wurtzite GaN [P63mc], Mn on Ga's site, charge 0, spin 2, about C3v symmetry, nucleus: N with 4 Ga at 1.94 to 1.95 Å, 4.92 Å from the atom with the most spin, mean of 6 alike
functional: r2SCAN on HSE06 geometries
quadrupolar coupling constant C_Q for nitrogen-14: -0.13 MHz
N↑ − N↓ in the atom's Voronoi cell: 0.007 electrons